DFT results

## tantalum trialuminide in I4/mmm, #139, D0₂₂ structure, compressive loading in the [110] direction, remaining stresses relaxed
r2SCAN results
remark: past the first instability in r2SCAN
volume change (at 14% compressive strain): -10.8 %
volume change (at 16% compressive strain): -12.3 %
volume change (at 18% compressive strain): -14.0 %
volume change (at 20% compressive strain): -15.6 %
volume change (at 22% compressive strain): -17.4 %
volume change (at 24% compressive strain): -19.1 %